Calculated properties

CaCuO2 (P4/mmm), ε_biax = -1.6% in the (110) plane; WC; average DOS within approximately ±0.2 eV of the Fermi level: 0.176 states/eV per atom; average band velocity magnitude at EF: 6.676 10⁵ m/s; ΔE vs. the undeformed cell: 5.309 meV per atom; average of the two in-plane principal stresses (tension taken as positive): -4.673 GPa
CuInBi (P63mc); AM05; average DOS within approximately ±0.2 eV of the Fermi level: 0.456 states/eV per atom